DFT results

compound; symmetry; case; functional; remark; result
YScRhNi; F-43m; Nb_Sc defect, 1 in every 8 substituted; rev-vdW-DF2; doubtful: it includes the strain energy of another functional's geometry; energy of substitution 1.54 eV
PdPtGe; P6_3mc; -; PBEsol; -; bulk elastic modulus 172 GPa